At the HSE06 fit to orders, Monte Carlo level, Fe11O16 (space group #74) (couplings: orders-hse06, transition: Néel, kelvin: 300) (remark: classical, and 1020 K with the quantum factor) shows a Néel point from a fit to magnetic orders with the HSE06 hybrid functional of 732 K.